r2SCAN+U run on Y2Mo2O7 (yttrium molybdenum oxide) [I41/a] finished: calculated smallest direct gap = 1.26 eV